{"formula": "alpha-cristobalite SiO₂ (101) surface carrying 4.9 × 10¹⁴ single silanols/cm²", "case": "band of the O-H stretch of OH bonded to Hf and Si (one mode per cell) at the reacting site after the step O-Hf(OMe)3* → O-HfH(OMe)2* + H2C=O (earlier: Hf(OMe)4 monomer binds at O-H and loses OMe as MeOH), simulation cell of 1.6 nm²", "xc": "r2SCAN+rVV10", "remark": "not checked against measurements; the product may have lower forms", "infrared intensity I⊥ (per cell, field perpendicular to the surface plane) [km/mol]": 6.6}